DFT results

Compound; Space group; Method; Remark; Result
ditin trioxide; No. 14; r2SCAN; -; formation energy per atom -1.67 eV/atom
Ti₄GaAlN₂; No. 187; r2SCAN; -; B_0 169 GPa
GdIr₃B₂; No. 191; r2SCAN, with independent particles; -; "thin-film extinction coefficient (k) at λ = 193 nm 1.87; film refractive index at 193 nm 2.19"
Mg2SnGeAs4; I-4; r2SCAN+rVV10; -; "lattice thermal conductivity along the most conductive direction at 300 K (BTE, r2SCAN) 13.20 W m-1 K-1; Δκ_L/κ_L from natural to isotopically pure composition (r2SCAN+vdW, 300 K) 2.19 %"
Sr2Sn; Pnma; HSE06; -; "calculated E_g (direct) 0.59 eV; calculated E_g (with SOC) 0.56 eV"
V₄SiC₂; No. 63; r2SCAN, from the optical spectrum; -; Drude plasma energy ħω_p 2.62 eV
KZn4Sb3O12; R3; r2SCAN; -; formation energy per atom -1.67 eV/atom
sulvanite-type copper niobium sulfide; -; HSE06; -; "calculated E_g (direct) 3.11 eV; calculated E_g (with SOC) 2.60 eV"
B2 TaW; -; r2SCAN; -; "G-modulus 71.9 GPa; modulus of elasticity in tension 197 GPa"
RbCrV2O7; P2/c; r2SCAN+U; the magnetic order is undecided; net magnetic moment μ 0.27 μ_B/atom
AsIO₅ (101̄); No. 9; r2SCAN; -; surface energy σ 0.56 J/m²
LaMoO₃; No. 62; r2SCAN+U; -; formation energy per atom -2.96 eV/atom